tetragonal GaIr2Ta (space group P4/mmm, #123) | r2SCAN meta-GGA | density of electronic states g(E) within roughly 0.2 eV on either side of the Fermi level 0.371 states/eV per atom | average vF 7.828 10⁵ m/s | direction-averaged Drude plasma frequency 6.737 eV | intraband plasma energy for polarisation parallel to the basal plane 6.802 eV | Drude ħω_p (c-axis component) 6.605 eV | ρ0λ averaged over transport directions 9.512 10⁻¹⁶ Ω m²
orthorhombic NbGaO4 (space group P2_12_12, #18) | DFT (PBEsol) | E_form -2.33 eV per atom
Pd2PtSn (space group P4/mmm), -3% biaxial strain in the (001) plane | MS-B86bl (remark: doubtful: the average over energy may be far from the value at the Fermi level itself, and can even change the other way) | density of electronic states g(E) within roughly 0.2 eV on either side of the Fermi level 0.301 states/eV per atom
triclinic Ag2SrSiS3Se (space group P1, #1) | HSE06 hybrid DFT (remark: without LO-TO splitting) | maximum zone-center phonon frequency (no LO-TO splitting) 522 cm^-1
tetragonal BSi2As (space group I-42d, #122), biaxial ε∥ = +0.5%, (100) plane | DFT-LDA | atomic volume 15.9 A^3/atom
Sr2CaSbBr2Cl (space group P4/mmm) | HISS | atomic volume 35.5 A^3/atom
orthorhombic ZnBeSeTe (space group Pmm2, #25), +1.2% [001] uniaxial strain | DFT-LDA | calculated direct band gap 1.300 eV
tetragonal Sn2CdBeSb4 (space group I-4, #82) | r2SCAN meta-GGA (remark: doubtful: the gap is so narrow that the bands may be inverted) | hole effective mass (harmonic mean over directions) 0.066 m_e
tetragonal ZnAu2 (space group I4/mmm, #139) | DFT (PBEsol) | length of lattice vector a 2.965 angstrom | c 10.83 angstrom | mass per unit volume 16.02 g/cc | mean nearest-neighbour (NN) spacing 2.688 angstrom
CdY2SiO6 (space group R-3) | SevenNet-l3i5 (machine-learned potential) | lowest zone-centre optic mode frequency (negative when imaginary) 119.5 cm^-1
trigonal In3Al3P5Bi (space group P3m1, #156) | PET-MAD-S 1.6 (machine-learned potential) | bulk modulus B0 65 GPa
rhombohedral TaInF6 (space group R-3m, #166) | evGW@r²SCAN | calculated direct band gap 8.865 eV